Simulation summary

At the GGA-PBE level, monoclinic Cr1 Na1 P2 S7 (No. 5) (biaxial ε_∥ = -1.2%, (001) plane) shows a maximum distance from P to its first-shell neighbors of 2.133 Å and a strain component in the direction normal to (001) of 0.718 %.